Calculated properties

formula & symmetry & functional & remark & energy of mixing ΔE$_{mix}$ (reference states: PbSn$_{5}$Se$_{6}$ and PbSn$_{5}$S$_{6}$, both in space group C2/m) [meV atom⁻¹] \\
\hline
PbSn$_{5}$Se$_{2}$S$_{4}$ & C2 & PET-MAD-S 1.6 (machine-learned potential) & doubtful: the cell and its end members may not have kept one structure & 3.875 \\